{"compound": "(0 1 0) Pb4SnSe4Te surface", "space_group": "Cm", "system": "8.7 Å film", "method": "PET-OMat-S (machine-learned potential)", "surface energy γ [J/m2]": 0.21}
{"compound": "(10-10) Sc2Zr3N4 surface", "space_group": "P-3m1", "system": "11.1 Å film", "method": "HISS", "remark": "doubtful: it includes the strain energy of another functional's geometry", "surface energy γ [J/m2]": 2.67}